Computed values

compound; symmetry; theory; remark; mean atomic volume [Å³/atom]
SnGeSSe; R3m; PBEsol; doubtful: it relaxed to a cell whose proportions differ from the given one's by over 8%; 23